Si (silicon), Tc_Si defect, total magnetic moment 2 μB for q = +1 and 1 μB for q = 0
functional: DFT-HSE06
mass-weighted structural difference ΔQ = (Σ mi ΔR_i²)^½ between charge states +1 and 0: 0.71 amu^½ Å
largest atom displacement on changing charge state, +1/0: 0.05 Å